LDA gives AlInGaAsP₂ (#20) an energy of mixing from In2GaAsP2 and Al2GaAsP2 in the I-4m2 structure of -1.622 meV/atom and a highest zone-centre vibration of the computed cell of 427.7 cm⁻¹.